Cr3MnTi2 (R-3m, no. 166) was studied in DFT (r2SCAN), where its E_f equals 0.0 eV per atom. ZrTi3Rh2 (P4mm) was studied in DFT (r2SCAN), where its E_f equals -0.6 eV per atom. ordered Ba1.5Sr0.5YSbO6 (R3, no. 146) was studied in DFT (r2SCAN), where its E_f equals -2.9 eV per atom. Within r2SCAN+rVV10, AsBr6CsRb2 (P2_1/c, no. 14) is found to have an E_f of -1.4 eV per atom. Within DFT (r2SCAN), BaPd3Pt2 (P6/mmm, no. 191) is found to have an E_f of -0.4 eV per atom. Within r2SCAN+U, CuO2Pd (Pmmm, no. 47) is found to have an E_f of -0.7 eV per atom. Within DFT (r2SCAN), Li4Mn3S8Ta (R-3m, no. 166) is found to have an E_f of -1.2 eV per atom. Within DFT (r2SCAN), F7LaPt (P2_1/c, no. 14) is found to have an E_f of -2.9 eV per atom.